First-principles data

* Cu (Fm-3m), under a constant hydrostatic pressure of 4 GPa, in tension along [100], other stresses relaxed, stress and strain counted from the hydrostatic state: r2SCAN interatomic distance for the most elongated Cu–Cu neighbor pair under 0% tensile strain 2.507 Å, interatomic distance for the most elongated Cu–Cu neighbor pair under 1% tensile strain 2.515 Å, interatomic distance for the most elongated Cu–Cu neighbor pair under 2.5% tensile strain 2.527 Å, interatomic distance for the most elongated Cu–Cu neighbor pair under 5% tensile strain 2.548 Å, interatomic distance for the most elongated Cu–Cu neighbor pair under 7.5% tensile strain 2.572 Å